crystal	case	functional	remark	result
In-Ga-Zn oxide (amorphous, 2:1:3 metal atomic ratio)	Zn atom (neighbours O at 1.98, 1.99 and 2.00 Å; H at 1.61 Å; nearest metal Zn at 2.71 Å; 1.61 Å from the defect) at interstitial H (charge -1; as H on metal; nearest metals Zn at 1.6 Å, In at 1.9 Å, In at 3.1 Å, In at 3.3 Å and Zn at 3.5 Å)	HSE06 ΔSCF on r2SCAN geometries	not checked against measurements; a learned potential made the glass; usually not the lowest form at this charge; without the cell's charged background, about 0.2 eV higher per unit of positive charge	Zn 2p BE shift vs. mean Zn BE of the defect-free film 0.15 eV
indium zinc oxide (amorphous, 2 In per 1 Zn)	Zn atom (neighbours O at 1.94, 1.95 and 2.01 Å; H at 1.66 Å; nearest metal In at 2.94 Å; 1.66 Å from the defect) at an O vacancy with one H 4.4 Å away (charge -1; as H on metal; the missing O was bonded to 2 In and 2 Zn; the metals nearest to the vacant site are In at 1.8 Å, In at 2.0 Å, Zn at 2.2 Å, Zn at 3.2 Å and In at 3.5 Å)	HSE06 ΔSCF on r2SCAN geometries	not checked against measurements; a learned potential made the glass; the structure isn't a minimum in HSE06; it may ionize in a larger cell; metals trap two of the electrons, and in HSE06 such forms are almost never as stable as charge +1; without the cell's charged background, about 0.2 eV higher per unit of positive charge	Zn 2p BE shift vs. mean Zn BE of the defect-free film -0.02 eV
glassy InGaZnO<sub>4</sub>	Zn atom (with a share of the trapped electrons; neighbours O at 1.99, 2.00 and 2.02 Å; nearest metal Ga at 2.44 Å; 1.86 Å from the defect) at an O vacancy with one H 3.4 Å away (charge -1; as H on metal; the missing O was bonded to 3 In and 1 Ga; the metals nearest to the vacant site are Ga at 1.5 Å, Zn at 1.9 Å, Ga at 2.2 Å, Zn at 3.2 Å and Ga at 3.3 Å)	LAK ΔSCF on r2SCAN geometries	not checked against measurements; a learned potential made the glass; metals trap two of the electrons, and in HSE06 such forms are almost never as stable as charge +1; without the cell's charged background, about 0.2 eV higher per unit of positive charge	Zn 2p BE shift vs. mean Zn BE of the defect-free film -0.51 eV
amorphous Al<sub>2</sub>O<sub>3</sub>/amorphous InGaZnO<sub>4</sub> heterostructure	Zn atom (bonded to 3 O at 1.91 to 2.11 Å and 1 S at 2.27 Å; bonded to the added S; 1.7 Å into the amorphous InGaZnO4 from the interface) at an O vacancy with added S (charge 0; 2.6 Å into the amorphous InGaZnO4 from the interface) in a stack	r2SCAN ΔSCF on HSE06 geometries	atoms' shifts narrowly missed their lab check; one small model of the interface	Zn 2p core-level shift relative to the same atom in the defect-free structure 0.09 eV
amorphous Ga-Zn oxide (Ga:Zn = 1:1)	Zn atom (neighbours O at 1.89, 1.92, 2.06 and 2.48 Å; nearest metal Ga at 2.90 Å; 3.07 Å from the defect) at an O vacancy (charge +2; the missing O was bonded to 1 Ga and 3 Zn; nearest metals Ga at 2.2 Å, Zn at 2.7 Å, Zn at 2.8 Å, Zn at 2.8 Å and Zn at 3.1 Å)	HSE06 ΔSCF on r2SCAN geometries	not checked against measurements; a learned potential made the glass; includes a lasting rearrangement of the glass; without the cell's charged background, about 0.2 eV higher per unit of positive charge	Zn 2p BE shift vs. mean Zn BE of the defect-free film 0.68 eV
amorphous In-Ga-Zn oxide (In:Ga:Zn = 5:1:6)	Zn atom (neighbours O at 1.97, 1.99 and 2.05 Å; H at 1.64 Å; nearest metal Zn at 2.83 Å; 1.64 Å from the defect) at interstitial H (charge -1; as H on metal; nearest metals Zn at 1.6 Å, In at 2.0 Å, In at 3.3 Å, In at 3.3 Å and Zn at 3.4 Å)	r2SCAN ΔSCF	not checked against measurements; a learned potential made the glass; usually not the lowest form at this charge; without the cell's charged background, about 0.2 eV higher per unit of positive charge	Zn 2p BE shift vs. mean Zn BE of the defect-free film -0.30 eV
In-Ga-Zn oxide (amorphous, 4:2:3 metal atomic ratio)	Zn atom (with a share of the trapped electrons; neighbours O at 1.86, 2.00 and 2.21 Å; nearest metal In at 2.60 Å; 1.64 Å from the defect) at an O vacancy with one H 3.7 Å away (charge -1; as H on metal; the missing O was bonded to 1 In, 1 Ga and 2 Zn; the metals nearest to the vacant site are Zn at 1.6 Å, In at 2.0 Å, In at 2.2 Å, Zn at 2.3 Å and Ga at 3.0 Å)	r2SCAN ΔSCF	not checked against measurements; a learned potential made the glass; it may ionize in a larger cell; metals trap two of the electrons, and in HSE06 such forms are almost never as stable as charge +1; without the cell's charged background, about 0.2 eV higher per unit of positive charge	Zn 2p BE shift vs. mean Zn BE of the defect-free film 0.18 eV
amorphous HfO<sub>2</sub>/amorphous InGaZn<sub>4</sub>O<sub>7</sub> heterostructure	Zn atom (bonded to 2 O at 1.95 to 1.97 Å and 1 Ga at 2.40 Å; 1.6 Å from the defect's centre; 0.6 Å into the amorphous InGaZn4O7 from the interface) at an O vacancy (charge 0; 2.0 Å into the amorphous InGaZn4O7 from the interface) in a stack	r2SCAN ΔSCF on HSE06 geometries	atoms' shifts narrowly missed their lab check; one small model of the interface; includes a wider rearrangement of the stack; atoms move off their sites	Zn 2p core-level shift with respect to the mean binding energy in the interior of a-InGaZn<sub>4</sub>O<sub>7</sub> without the defect 0.17 eV
amorphous SiO<sub>2</sub>/amorphous InGaZnO<sub>4</sub> heterostructure	Zn atom (bonded to 4 O at 1.88 to 2.05 Å; 2.5 Å from the defect's centre; 0.6 Å into the amorphous InGaZnO4 from the interface) at interstitial H (charge +1; 0.6 Å into the amorphous SiO2 from the interface) in a stack	PBEsol ΔSCF on HSE06 geometries	atoms' shifts narrowly missed their lab check; one small model of the interface	Zn 2p core-level shift relative to the same atom in the defect-free structure 1.02 eV; contribution of initial-state effects to the zinc 2p XPS shift compared with the same atom without the defect 0.97 eV; contribution of final-state screening to the zinc 2p XPS shift compared with the same atom without the defect 0.05 eV
gallium zinc oxide (amorphous, 2 Ga per 1 Zn)	Zn atom (with a share of the trapped electrons; neighbours O at 1.91, 2.00 and 2.35 Å; nearest metal Zn at 2.31 Å; 2.58 Å from the defect) at interstitial H (charge -1; as a hydroxyl; nearest metals Ga at 2.5 Å, Zn at 2.5 Å, Zn at 2.5 Å, Zn at 2.6 Å and Ga at 2.7 Å)	HSE06 ΔSCF on r2SCAN geometries	not checked against measurements; a learned potential made the glass; metals trap two of the electrons; includes a lasting rearrangement of the glass; without the cell's charged background, about 0.2 eV higher per unit of positive charge	Zn 2p BE shift vs. mean Zn BE of the defect-free film -0.72 eV
CuAu-I ordered InGaAs<sub>2</sub>	Zn-vacancy pair (Zn<sub>Ga</sub>–V<sub>As</sub>), In and Ga in alternate (001) planes (the real alloy is mostly random), charge 0, atom: Zn with 3 As at 2.39 to 2.40 Å, part of the defect	PBEsol ΔSCF on r2SCAN geometries	such values missed their lab check, which had only other elements; one k-point can split like atoms by about 0.3 eV	ΔE<sub>B</sub>(Zn 2p) relative to Zn_Ga (q = -1) 0.62 eV
bixbyite indium(III) oxide	Sn-Zn pair (Sn<sub>In</sub>–Zn<sub>In</sub>), charge 0, on the In site with 6 O at 2.13 to 2.23 Å and the In site with 6 O at 2.18 Å, atom: Zn with 6 O at 2.05 to 2.41 Å, part of the defect	HSE06 ΔSCF on r2SCAN geometries	such values missed their lab check, which had only other elements	ΔE<sub>B</sub>(Zn 2p) relative to Zn_In (q = -1) 0.53 eV
In-Ga-Zn oxide (amorphous, 3:1:1 metal atomic ratio)	metal atom (of those within 4 Å) whose 1s level changes most at interstitial H (charge +1)	HSE06 ΔSCF on r2SCAN geometries	not checked against measurements; a learned potential made the glass; without the cell's charged background, about 0.2 eV higher per unit of positive charge; some sites include a lasting rearrangement of the glass	average Zn 2p chemical shift at 6 zinc sites from the mean zinc binding energy in the defect-free film 0.35 eV; min. ΔBE(Zn 2p) (6 Zn sites, vs. mean Zn BE of the defect-free film) 0.22 eV; ΔBE(Zn 2p) relative to the Zn mean in the defect-free film (max of 6 Zn sites) 0.52 eV
gallium zinc oxide (amorphous, 1 Ga per 2 Zn)	Zn atom (with a share of the trapped electrons; neighbours O at 2.03, 2.16 and 2.42 Å; nearest metal Zn at 2.44 Å; 2.08 Å from the defect) at an O vacancy holding one H (charge -1; as H on metal; the missing O was bonded to 1 Ga and 3 Zn; nearest metals Ga at 1.8 Å, Zn at 2.1 Å, Zn at 2.2 Å, Zn at 2.8 Å and Zn at 3.2 Å)	HSE06 ΔSCF on r2SCAN geometries	not checked against measurements; a learned potential made the glass; metals trap two of the electrons, and in HSE06 such forms are almost never as stable as charge +1; without the cell's charged background, about 0.2 eV higher per unit of positive charge	Zn 2p BE shift vs. mean Zn BE of the defect-free film 0.44 eV
gallium zinc oxide (amorphous, 1 Ga per 5 Zn)	Zn atom (neighbours O at 1.90, 1.92, 1.92 and 2.03 Å; nearest metal Zn at 2.88 Å; 2.3 Å from the defect) at interstitial H (charge +1; as a hydroxyl; nearest metals Zn at 2.3 Å, Zn at 2.3 Å, Zn at 2.4 Å, Zn at 2.6 Å and Zn at 2.9 Å)	HSE06 ΔSCF on r2SCAN geometries	not checked against measurements; a learned potential made the glass; without the cell's charged background, about 0.2 eV higher per unit of positive charge	Zn 2p BE shift vs. mean Zn BE of the defect-free film -0.23 eV
In-Ga-Zn oxide (amorphous, 5:1:3 metal atomic ratio)	Zn atom (neighbours O at 1.95, 1.95 and 2.03 Å; H at 1.63 Å; nearest metal Zn at 2.70 Å; 1.63 Å from the defect) at an O vacancy holding one H (charge +1; as H on metal; the missing O was bonded to 2 In and 2 Zn; nearest metals Zn at 1.9 Å, Zn at 2.0 Å, In at 2.2 Å, In at 2.4 Å and Ga at 3.3 Å)	r2SCAN ΔSCF	not checked against measurements; a learned potential made the glass; without the cell's charged background, about 0.2 eV higher per unit of positive charge	Zn 2p BE shift vs. mean Zn BE of the defect-free film 0.55 eV